Crystal, Symmetry, System, Functional, Remark, Result
α-quartz O2Si, "P3221, #154", "complex formed by Hf on the Si site and Zr on the Si site, charge -1, spin 1/2, about C1 symmetry, nucleus: Zr with 4 O at 1.97 to 2.00 Å, part of the defect and with the most spin", PBEsol on HSE06 geometries, "a lower, rearranged state exists", spin density integrated over the atom's Voronoi cell 0.414 electrons
monoclinic HfO2, -, "complex formed by Sr on the Hf site and W on the Hf site, charge +1, spin 1/2, about C1 symmetry, nucleus: Hf with 7 O at 2.04 to 2.27 Å, 3.89 Å from the atom with the most spin", HSE06, this charge is never the stable one, spin density integrated over the atom's Voronoi cell 0.005 electrons; PAW-sphere p spin population of the atom 0.001 electrons; d-projected spin magnetization within the atom's PAW sphere 0.003 electrons
monoclinic O2Zr, -, "complex formed by Mg on the Zr site and a missing O atom, charge -1, spin 1/2, on the O site with 3 Zr at a mean 2.09 Å, about C1 symmetry, nucleus: Zr with 6 O at 2.05 to 2.26 Å, 3.43 Å from the atom with the most spin", HSE06, -, spin density integrated over the atom's Voronoi cell 0.258 electrons; s-orbital spin population in the atom's PAW sphere 0.023 electrons; PAW-sphere p spin population of the atom 0.006 electrons; d-projected spin magnetization within the atom's PAW sphere 0.112 electrons; N_f↑ − N_f↓ in the atom's PAW sphere 0.001 electrons
hexagonal La2O3, -, "complex formed by Zr on the La site and a missing O atom, charge 0, spin 1/2, on the O site with 4 La at a mean 2.39 Å, about Cs symmetry, nucleus: La with 6 O at 2.37 to 2.78 Å, 3.51 Å from the atom with the most spin, mean of 2 alike", HSE06, this charge is never the stable one, spin density integrated over the atom's Voronoi cell 0.119 electrons; s-orbital spin population in the atom's PAW sphere 0.001 electrons; PAW-sphere p spin population of the atom 0.004 electrons; d-projected spin magnetization within the atom's PAW sphere 0.041 electrons; N_f↑ − N_f↓ in the atom's PAW sphere 0.007 electrons
cubic O3Y2, -, "Fe on the Y site, charge +1, spin 2, on the Y site with 6 O at a mean 2.28 Å, about Ci symmetry, nucleus: Fe with 6 O at 1.94 to 2.26 Å, part of the defect and with the most spin", r2SCAN on HSE06 geometries, -, spin density integrated over the atom's Voronoi cell 3.536 electrons
zinc-blende Si0.5Ge0.5, -, "vanadium interstitial defect, an ordered alloy, charge 0, spin 1/2, about C3v symmetry, nucleus: V with 4 Si at 2.42 to 2.53 Å and 6 Ge at 2.78 to 2.85 Å, part of the defect and with the most spin", PBEsol on HSE06 geometries, the ground state is unsure, spin density integrated over the atom's Voronoi cell 0.702 electrons
diamond-cubic Ge, Fd-3m, "interstitial H, at the measured lattice, charge 0, spin 1/2, about D3d symmetry, nucleus: Ge with 4 Ge at 2.43 to 2.45 Å, 3.71 Å from the atom with the most spin, mean of 6 alike", r2SCAN on HSE06 geometries, this charge is never the stable one; probably depends on the cell's size, spin density integrated over the atom's Voronoi cell 0.011 electrons
GaP, -, "complex formed by Mg on the Ga site and a H interstitial defect, charge -1, spin 1/2, about Cs symmetry, nucleus: Ga with 4 P at 2.32 to 2.37 Å, 7.76 Å from the atom with the most spin", DD-PBE0 on HSE06 geometries, this charge is never the stable one, spin density integrated over the atom's Voronoi cell 0.018 electrons
cubic C, "Fd-3m, #227", "complex formed by N on a lattice site and O on a lattice site, charge 0, spin 1/2, about Cs symmetry, nucleus: C with 4 C at 1.54 to 1.55 Å, 2.51 Å from the atom with the most spin, mean of 2 alike", r2SCAN on HSE06 geometries, -, spin density integrated over the atom's Voronoi cell 0.012 electrons
h-BN, "P63/mmc, #194", "complex formed by a B-on-N antisite and Mg on the B site, at the measured lattice, charge +2, spin 1/2, about Cs symmetry, nucleus: Mg with 3 N at 2.15 to 2.18 Å and 1 B at 2.28 Å, part of the defect, 2.28 Å from the atom with the most spin", r2SCAN on HSE06 geometries, -, spin density integrated over the atom's Voronoi cell 0.065 electrons
ordered Hf0.5Zr0.5O2, "Pc, #7", "complex formed by Ta on the Hf site and a native O interstitial, polar orthorhombic phase, Hf and Zr in alternate (001) planes, charge -2, spin 1/2, about C1 symmetry, nucleus: Ta with 8 O at 2.00 to 2.65 Å, part of the defect and with the most spin", PBEsol on HSE06 geometries, -, spin density integrated over the atom's Voronoi cell 0.556 electrons
4H-CSi, "P63mc, #186", "complex formed by As on the Si site and vanadium on the Si site, 4H polytype, charge 0, spin 1, on the hexagonal site of Si and the quasi-cubic site of Si, about Cs symmetry, nucleus: Si with 4 C at 1.85 to 1.90 Å, 3.02 Å from the atom with the most spin, mean of 2 alike", PBEsol on HSE06 geometries, -, spin density integrated over the atom's Voronoi cell 0.013 electrons
β-Ga2O3, -, "complex formed by F on the O site and Ti on the Ga site, charge +1, spin 1/2, on the O site with 3 Ga at a mean 1.91 Å and the Ga site with 6 O at a mean 2.00 Å, about C1 symmetry, nucleus: Ga with 4 O at 1.83 to 1.86 Å, 3.34 Å from the atom with the most spin", DD-PBE0 on HSE06 geometries, -, spin density integrated over the atom's Voronoi cell 0.002 electrons
rutile O2Sn, -, "complex formed by Nb on the Sn site and a missing Sn atom, charge -2, spin 1/2, about C1 symmetry, nucleus: Sn with 6 O at 2.06 to 2.07 Å, 3.56 Å from the atom with the most spin", PBEsol on HSE06 geometries, -, spin density integrated over the atom's Voronoi cell -0.001 electrons
InP, -, "Ga on the P site, charge -1, spin 1/2, about C1 symmetry, nucleus: In with 1 Ga at 2.55 Å and 3 P at 2.57 to 2.62 Å, 2.55 Å from the atom with the most spin", DD-PBE0 on HSE06 geometries, -, spin density integrated over the atom's Voronoi cell 0.046 electrons
wurtzite AlN, P63mc, "Li on Al's site next to Si on Al's site, charge 0, spin 1/2, about C1 symmetry, nucleus: Si with 4 N at 1.71 to 1.80 Å, part of the defect, 3.78 Å from the atom with the most spin", r2SCAN on HSE06 geometries, -, spin density integrated over the atom's Voronoi cell 0.000 electrons
beta-Si3N4, P63/m, "Hf on Si's site next to Hf on Si's site, charge -1, spin 1/2, about C1 symmetry, nucleus: Si with 4 N at 1.68 to 1.75 Å, 3.0 Å from the atom with the most spin", DD-PBE0 on HSE06 geometries, -, spin density integrated over the atom's Voronoi cell 0.073 electrons
α-Al2O3, -, "complex formed by Cl on the O site and Y on the Al site, charge 0, spin 1/2, about C1 symmetry, nucleus: Al with 6 O at 1.83 to 2.02 Å, 2.89 Å from the atom with the most spin", PBEsol on HSE06 geometries, this charge is never the stable one, spin density integrated over the atom's Voronoi cell 0.009 electrons
AsGa, -, "Pt interstitial defect, charge +1, spin 1/2, about C1 symmetry, nucleus: Ga with 4 As at 2.44 to 2.46 Å, 2.44 Å from the atom with the most spin", PBEsol on HSE06 geometries, -, spin density integrated over the atom's Voronoi cell 0.004 electrons
rutile O2Ti, "P42/mnm, #136", "W on the Ti site, charge 0, spin 1, about Cs symmetry, nucleus: Ti with 6 O at 1.88 to 2.01 Å, 2.89 Å from the atom with the most spin", DD-PBE0 on HSE06 geometries, -, spin density integrated over the atom's Voronoi cell 0.095 electrons
Si, -, "complex formed by Te on a lattice site and Zn on a lattice site, charge +1, spin 1/2, about Cs symmetry, nucleus: Si with 4 Si at 2.35 to 2.36 Å, 3.79 Å from the atom with the most spin, mean of 2 alike", HSE06, probably depends on the cell's size, spin density integrated over the atom's Voronoi cell 0.020 electrons; s-orbital spin population in the atom's PAW sphere 0.001 electrons; PAW-sphere p spin population of the atom 0.009 electrons; d-projected spin magnetization within the atom's PAW sphere 0.001 electrons
tetragonal HfO4Si, "I41/amd, #141", "complex formed by a Si-on-Hf antisite and a missing O atom, charge +1, spin 1/2, about Cs symmetry, nucleus: Si with 5 O at 1.69 to 1.98 Å and 1 Si at 2.54 Å, part of the defect, 4.28 Å from the atom with the most spin", PBEsol on HSE06 geometries, this charge is never the stable one, spin density integrated over the atom's Voronoi cell 0.011 electrons
monoclinic GaInO4Zn, "P2/m, #10", "Mn on the Ga site, Ga and Zn ordered in rows, charge -1, spin 5/2, about Cs symmetry, nucleus: Ga with 5 O at 1.84 to 2.22 Å, 3.33 Å from the atom with the most spin, mean of 2 alike", DD-PBE0 on HSE06 geometries, -, spin density integrated over the atom's Voronoi cell 0.005 electrons
sinoite (N2OSi2), -, "complex formed by C on the N site and an O-on-N antisite, charge +1, spin 1/2, about C1 symmetry, nucleus: Si with 2 O at 1.59 to 1.78 Å, 1 N at 1.69 Å and 1 C at 1.79 Å, 1.79 Å from the atom with the most spin", DD-PBE0 on HSE06 geometries, -, spin density integrated over the atom's Voronoi cell 0.018 electrons
GaN, -, "complex formed by Cd on the Ga site and P on the N site, charge 0, spin 1/2, about Cs symmetry, nucleus: Cd with 3 N at 2.12 to 2.13 Å and 1 P at 2.42 Å, part of the defect, 2.42 Å from the atom with the most spin", HSE06, -, spin density integrated over the atom's Voronoi cell 0.094 electrons; s-orbital spin population in the atom's PAW sphere -0.010 electrons; PAW-sphere p spin population of the atom 0.049 electrons; d-projected spin magnetization within the atom's PAW sphere 0.046 electrons; N_f↑ − N_f↓ in the atom's PAW sphere 0.005 electrons
OZn, -, "complex formed by Cu on the Zn site and Sn on the Zn site, charge +2, spin 1/2, about C1 symmetry, nucleus: Sn with 4 O at 1.95 to 1.96 Å, part of the defect, 3.49 Å from the atom with the most spin", PBEsol on HSE06 geometries, -, spin density integrated over the atom's Voronoi cell -0.001 electrons